First-principles data

Calculations on a surface Mo atom (bonded to 2 O and 10 Mo, and to O of the adsorbate; 1.1 Å below the adsorbate-free surface's top heavy atom) beside intact adsorbed benzaldehyde on Mo(110) slab with a p(2×1) array of O adatoms in threefold-coordinated hollows (½ monolayer) (adsorbate coverage of 0.89 per nm²) with RPBE ΔSCF on r2SCAN+rVV10 geometries (remark: its lab check passed, but had no case like this) yield a Mo 3d5/2 binding energy (referenced to the Fermi level, calibrated to one measured line) of 228.35 eV and a Mo 3d5/2 binding energy shift relative to the substrate peak of 0.45 eV.